DFT results

## Si(100)-(2×1):H with one H on each dimer atom, etch step (*Si)2(*SiH)SiH + HF(g) + HF(g) → (*Si)2(*SiH)SiF + HF(g) + H2(g) (HF replacing H, with a second HF as the proton's relay), 1.18 nm² supercell
r2SCAN+rVV10 results
lower bound on the transition state's imaginary frequency: 909 cm-1

## OH-terminated amorphous SiO2 (4.1 OH nm⁻²), Si atom (in C3H7Cl2Si; bonded to C and 2 Cl, and to O of the surface) of the adsorbed product of the step O-H* + Si(nPr)Cl3 → O-Si(nPr)Cl2* + HCl, θ = 0.69 nm⁻²
HSE06 ΔSCF on r2SCAN+rVV10 geometries results
remark: not checked against measurements; one small patch, and a learned potential made the glass; the surface is metastable, as it has a lower form; the product may have lower forms
core-level Si 2p3/2 binding-energy shift (relative to Si bonded to C and 3 Cl in gaseous Si(nPr)Cl3): -0.43 eV

## a rearranged form of amorphous InGaZnO4 with OH, after adsorbing 6.9 HCl per nm², 1.16 nm² cell
r2SCAN+rVV10 results
remark: a rebuilt layer, which a real surface needn't reach; from a provisional projection; one patch of a glass that a learned potential made
mean ICOHP of the intact back bonds to O before the modification (lifted surface Zn bonded to 2 Cl of the added atoms): -2.15 eV
mean ICOHP of the intact back bonds to O after the modification (lifted surface Zn bonded to 2 Cl of the added atoms): -2.19 eV

## bare monoclinic HfO2(-111), band of the Si-O stretch of O bonded to two Hf and Si (mixed with the skeletal bend at Si bonded to three C and O; one mode per cell) at the reacting site after the step SiMe3(NMe2) → SiMe3* + NMe2*, 1.3 nm² cell
GGA-PBEsol results
remark: not checked against measurements; the product may have lower forms
infrared intensity (per cell, field normal to the surface): 160 km/mol

## SiH2Br2_ads on molybdenum (321)
optB88-vdW//rev-vdW-DF2 results
remark: the same calculation in rev-vdW-DF2 missed its lab check; some starts fell apart, so it may be short-lived
adsorption energy (negative if bound): -1.06 eV
formation energy (against HBr(g), SiH4(g) and H2(g)): -2.62 eV

## the reaction OC(O)C(O)O* → OC(O)CO* + O* on Cu(111)
rev-vdW-DF2 results
C-O distance in the transition state (breaking bond): 2.17 Å
magnitude of the transition state's imaginary frequency (rigid slab): 102 cm-1
net Bader charge on the adsorbate in the transition state: -1.47 e
zero-point correction to the forward barrier: -0.07 eV

## β-Si3N4(0001) with 6.0 × 10¹⁴ NH2/cm² and 6.0 × 10¹⁴ NH/cm², etch step (*N)2(*NH)SiBr + H2O(g) → (*N)2SiBr(OH)···*NH2 (H2O adding across the Si-N back bond (to *NH)), cell area 1.50 nm²
HSE06-D3(BJ)//r2SCAN+rVV10 with a CCSD(T) cluster correction results
remark: r2SCAN+rVV10 missed its lab check on barriers; a lower path may exist; other bonds change too; the product isn't quite the equation's
reverse barrier: 2.83 eV

## Ru(0001), with a full layer of H in fcc hollows, C atom (in C7H20NSi, which has no bond to the surface; bonded to 3 H and C; one of 2 alike) of reacted SiMe3(NEt2) (turned into C7H20NSi (with H from the slab, with no bond to the surface)), coverage 0.99 per nm²
r2SCAN ΔSCF on r2SCAN+rVV10 geometries results
remark: not checked against measurements; other products may be lower; the hole is probably overscreened in this small cell; a charge-transfer final state, so the main line may lie higher
core-level C 1s binding-energy shift (relative to C bonded to 3 H and C in gaseous SiMe3(NEt2), after adding the adsorbate-free surface's work function): 1.10 eV
final-state (screening) part of the C 1s shift (relative to C bonded to 3 H and C in gaseous SiMe3(NEt2), after adding the adsorbate-free surface's work function): -1.40 eV